Simulation summary

When cyclo[CCH(O)CHCHCHCH]* + O* → cyclo[CCCH(O)CHCHCH]* + OH* on Ru(101̄1) is calculated with harmonic transition-state theory on r2SCAN+rVV10//rev-vdW-DF2 (remark: the same calculation in rev-vdW-DF2 missed its lab check on barriers), the log10(k_f/s⁻¹) at 200 °C, per site at unit coverages is -3.3, the log10(k_f/s⁻¹) at 300 °C, per site at unit coverages is -0.5, the log10(k_f/s⁻¹) at 400 °C, per site at unit coverages is 1.5 and the log10(k_rev/s⁻¹) at 300 °C, per site at unit coverages is 3.6.
We ran harmonic transition-state theory on rev-vdW-DF2 on the dissociation of adsorbed OH into adsorbed H and O on Mo(111) (remark: this method missed its lab check on barriers) and found that its log10 k_fwd (s⁻¹) at 200 °C is 5.6, its log10 k_fwd (s⁻¹) at 300 °C is 7.0, its log10 k_fwd (s⁻¹) at 400 °C is 7.9 and its log10(k_rev/s⁻¹) at 300 °C, per site at unit coverages is 0.8.